Calculated properties

Task: estimate the HSE06 result for a neutral P vacancy (site 4 of 4) in Ga6P4AsSb (Pm) (24-atom cell, from the pure elements) (remark: doubtful: it includes the strain energy of another functional's geometry).
Answer: defect formation enthalpy ΔH_f 3.55 eV

Q: What does PBEsol give for AgPdAuSn4 (P2/m)?
A: The density of states N(E) averaged over approximately E_F ± 0.4 eV is 0.379 states/eV per atom and the ΔE_mix vs. R3̄m Pd₂AuSn₄ and R3̄m Ag₂AuSn₄ is 5.457 meV atom⁻¹.

Q: What does r²SCAN give for Pd₆In₂SnSb (Pmm2, orthorhombic)?
A: The density of states N(E) averaged over approximately E_F ± 0.4 eV is 0.444 states/eV per atom.

Task: estimate the GAM result for a (101)-oriented Rb₂ZrCl₄Br₂ surface (I4/m, tetragonal) (11.9 Å film).
Answer: ionisation energy 6.59 eV

Task: estimate the LDA result for a (100)-oriented ZrCo₂P₂ surface (I4/mmm, tetragonal) (5.5 Å film).
Answer: electron work function 4.45 eV

Task: estimate the PBEsol result for a (101)-oriented SrRuZnP surface (P4/nmm, tetragonal) (11.1 Å film).
Answer: electron work function 3.65 eV

Task: estimate the PBEsol result for Hf substituting for Zr in ScZrPd6 (P4/mmm) (1 in 4) (remark: doubtful).
Answer: density of states N(E) averaged over approximately E_F ± 0.4 eV 0.378 states/eV per atom

Task: estimate the HSE06+D3(BJ) result for a neutral vacant tellurium site in Pt₃S₄Te₂ (C2/m, monoclinic) (27-atom cell).
Answer: calculated energy gap between occupied and unoccupied states 0.000 eV

Task: estimate the SCAN result for a substitutional zirconium impurity at the tantalum site (site 1 of 2) in Bi₄Ta₂O₁₁ (P1̄, triclinic) (1 in 4).
Answer: cell spin magnetic moment 1 Bohr magnetons and max. atomic spin moment m_s 0.168 Bohr magnetons

Task: estimate the r²SCAN+rVV10 result for NiCu₂ (P3̄m1, trigonal).
Answer: density of states N(E) averaged over approximately E_F ± 0.4 eV 0.635 states/eV per atom

Task: estimate the r²SCAN result for a neutral C interstitial in Au8In (C2/m) (27-atom cell, In-rich) (remark: doubtful).
Answer: defect formation enthalpy ΔH_f 4.33 eV

Q: What does r²SCAN give for a (101̄0)-oriented Pt₅Al surface (P6̄2m, hexagonal) (8.3 Å film)?
A: The density of states N(E) averaged over approximately E_F ± 0.2 eV is 1.086 states/eV per atom.